According to r2SCAN+rVV10, MoOCl4 adsorbed at the bare (0001) face of α-Al2O3 (intact molecule, surface coverage 0.73 nm^-2) (remark: partly dissociated, with a bond stretched by over 18%; a bond of the surface opens) has a closest bonding distance of adsorbate Cl to surface Al of 2.19 Å, a closest bonding distance of adsorbate O to surface Al of 1.93 Å, a closest bonding distance of adsorbate Mo to surface O of 1.79 Å, a largest change in Mo-Cl bond length on adsorption of 0.559 Å and a largest change in Mo-O bond length on adsorption of 0.073 Å.